Task: estimate the PBE0 result for Bi substituting for Sb in Sn2Sb2Te5 (P-3m1) (1 in 8).
Answer: calculated width of the largest electronic gap close to E_F 1.017 eV and calculated energy gap between occupied and unoccupied states 1.017 eV